Computed values

molybdenum oxytrichloride (P2₁/c), tantalum replacing molybdenum (Ta_Mo), 1 of 8 replaced | v2-sregTM (remark: doubtful: the moment doesn't fit the electron count, so bands are partly filled on this k-mesh) | total spin magnetic moment of the cell: 7.135 μB | largest atomic spin magnetic moment: 0.816 μB
beta-GaSe (P63/mmc), Fe substituting for Se, 1 in 16 | r²SCAN+rVV10 (remark: doubtful: the moment doesn't fit the electron count, so bands are partly filled on this k-mesh) | total spin magnetic moment of the cell: 3.128 μB | largest atomic spin magnetic moment: 3.141 μB